DFT results

α-quartz silica in P3₂21, vacancy on the O sublattice adjacent to Ge on the Si site, charge +2, atom: O with 1 Si at 1.68 Å and 1 Ge at 1.69 Å, 1.7 Å from the defect; HSE06 ΔSCF on r2SCAN geometries (remark: such values missed their lab check; an unsure alignment); change in oxygen 1s binding energy from its perfect-crystal value 2.52 eV
Si–H bond oxidation by peracetic acid (PAA) in water for the Si(GeH₃)₃-H cluster model of SiGe, single-step oxidation in 1 M etchant, 3 extra water molecules treated explicitly; ωB97M-V/C-PCM//B3LYP-D4 (remark: this method missed its lab check); Gibbs energy change ΔG for forming the prereaction complex from the separated reactants at 25 °C 34.8 kJ mol⁻¹; G(product complex) − G(separated reactants) at 25 °C -375.2 kJ mol⁻¹
SiBrCl₂ adsorbate on NbSi₂(101̄2), Si-terminated; RPBE//rev-vdW-DF2 (remark: the same calculation in rev-vdW-DF2 missed its lab check); formation energy referenced to gas-phase HCl, SiH₄, HBr and H₂ -2.18 eV
C₂H₅* → CH₃CH* + H* on the Si-terminated tetragonal WSi₂(112) surface; optB88-vdW//rev-vdW-DF2 (remark: the same calculation in rev-vdW-DF2 missed its lab check; the barrier may be too low, as DFT didn't follow the whole path); reaction barrier measured from the adsorbed reactant 1.61 eV
the gas-phase dissociative ionization e⁻ + GeMe3(OPh) → GeMe2(OPh) + CH3⁺ + 2 e⁻; PBE0-D3(BJ)//ωB97X-D3(BJ) (remark: not checked against measurements); thermochemical threshold Eth(0 K) 13.30 eV
the gas-phase ligand exchange HfI4 + BH3 → HfHI3 + BH2I; ωB97X-D3(BJ); Hf-H distance (new bond, first product) 1.82 Å; Mayer bond order (MBO) of the newly formed Hf–H bond in the first product 0.99; Hirshfeld stockholder charge on the first product's hafnium atom 0.46 e; interatomic distance R(B-I) of the newly created bond in the second product 2.10 Å; second-product Mayer bond order for the newly created B–I bond 1.36; partial atomic charge of boron in the second product (Hirshfeld method) 0.12 e
the reaction Al(CH3CH(CH2)CH3)* → Al* + CH3CH(CH2)CH3* on Al-terminated γ-TiAl(110); harmonic transition-state theory on RPBE//rev-vdW-DF2; log10 of the forward rate coefficient in s⁻¹ at 200 °C -1.2; log10 of the forward rate coefficient in s⁻¹ at 300 °C 1.3; log10 of the forward rate coefficient in s⁻¹ at 400 °C 3.0; log10 of the site-normalized backward rate constant in s⁻¹ at unit coverages, 300 °C 10.6
inward transport of carbon atoms at the (100)-oriented palladium surface, C coverage 1.6 × 10¹⁴ cm⁻², on-surface → subsurface (to 2.15 Å depth), lowest-energy site for each; RPBE on rescaled rev-vdW-DF2 geometries; overall energy barrier without zero-point correction 1.30 eV
AlN(10-10), with one OH on each top Al and one H on each top N, after replacing 1.1 OH per nm² by F, lateral cell area of 0.93 nm²; rev-vdW-DF2//r2SCAN+rVV10 (remark: the starting surface has a lower form); surface-modification-induced change in vacuum level relative to the electrostatic potential at the slab center 0.23 eV
Al3Ta in I4/mmm, Al vacancy, site of multiplicity 2 and symmetry 4/mmm, D022 structure; PBEsol + dilute-defect thermodynamics with r2SCAN vibrations (remark: the same calculation in r2SCAN missed its lab check on diffusion in compounds); log₁₀ of the thermal-equilibrium defect concentration per lattice site at 400 °C at exact stoichiometry -12.1; log10 of the equilibrium defect concentration per lattice site at 400 °C with 0.2 at.% excess Al -14.3; log10 of the equilibrium defect concentration per lattice site at 400 °C with 0.2 at.% excess Ta -10.4
gas-phase dissociative electron attachment e⁻ + ZnMe(NCO) → Zn(NCO)⁻ + CH3; B2GP-PLYP-D3(BJ)//ωB97X-D3(BJ) (remark: not checked against measurements); thermochemical threshold Eth(0 K) 1.04 eV
gas-phase protolytic ligand exchange between Al(CH₃)₂Cl and (CH₃)₂NNH₂ forming Al(CH₃N(CH₃)NH)(CH₃)₂ and HCl; collision-limit rate theory on ωB97M-V//ωB97X-D3(BJ) (remark: this method missed its lab check on rates; no saddle was found, and the real rate may be far lower; the pair may be trapped as a complex); upper bound on log10(reaction probability per collision) at 100 °C (high-pressure limit) -10.9; upper bound on log10(reaction probability per collision) at 200 °C (high-pressure limit) -8.9; upper bound on log10(reaction probability per collision) at 300 °C (high-pressure limit) -7.6; upper bound on log10(reaction probability per collision) at 400 °C (high-pressure limit) -6.7